Formula  Space group  Method  Result
CsF2HSr  No. 123  r2SCAN  computed smallest direct band-gap energy E_g,dir 4.55 eV
Ba2P2Zn  No. 72  r2SCAN+rVV10  average Bader charge of Ba 1.32 e; average Bader charge of Zn 0.47 e; average Bader charge of P -1.56 e
Ca3Mg7Pt4  No. 12  r2SCAN  calcium 3d density of states at the Fermi energy per eV per calcium atom 0.35; platinum 5d density of states at the Fermi energy per eV per platinum atom 0.12
K2O4SiZn  No. 29  r2SCAN  electron effective mass along the a axis 0.45 m0; m_e*[010] 0.45 m0; effective mass of electrons along the crystallographic c axis 0.46 m0
Al2C3N3Zr8  No. 164  r2SCAN  L* value 80; colour parameter a* -2; yellowness (b*) 8; CIELAB chroma C* 9
Ca2HfO4  Pbca  r2SCAN  size of the Hf NMR quadrupolar coupling C_Q 1107 MHz; highest-frequency Hf NQR line 233 MHz
chalcopyrite AlCuS2  -  r2SCAN  B/G 2.31; compressional wave velocity 6.31 km/s; v_t 3.31 km/s; mean sound velocity v_m 3.70 km/s; Θ_D 418 K; glass limit of κ_lat 1.0 W/(m K)
CuLiO2Se2U2  No. 115  r2SCAN  number of electrons in occupied 3d states per Cu atom 9.8; VBM-referenced center of mass of the occupied Cu 3d partial DOS -3.45 eV; number of electrons in occupied 6d states per U atom 1.5; VBM-referenced center of mass of the occupied U 6d partial DOS -5.42 eV; number of electrons in occupied 5f states per U atom 3.1; VBM-referenced center of mass of the occupied U 5f partial DOS -0.44 eV
LaPdPtGa  P-6m2  r2SCAN  shear modulus 34.2 GPa; Young's modulus of elasticity 92.5 GPa; Poisson's ratio 0.35; mass per unit volume 10.3 g/cc; incompressibility K 100 GPa; universal anisotropy index A^U 0.18
FeGa2Y6  No. 189  r2SCAN  log-log slope of magnetic moment versus volume 0.63; incompressibility K 56.4 GPa
Hf3In2Zr3  No. 47  r2SCAN  number of electrons in occupied 5d states per Hf atom 3.0; centre of gravity of the occupied Hf 5d states with respect to the Fermi energy -1.52 eV; number of electrons in occupied 4d states per Zr atom 3.1; centre of gravity of the occupied Zr 4d states with respect to the Fermi energy -1.47 eV; number of electrons in occupied 5s states per In atom 1.1; centre of gravity of the occupied In 5s states with respect to the Fermi energy -6.41 eV
Ir5SnZr2  No. 55  r2SCAN  L* value 79; colour parameter a* -1; yellowness (b*) -1; CIELAB chroma C* 1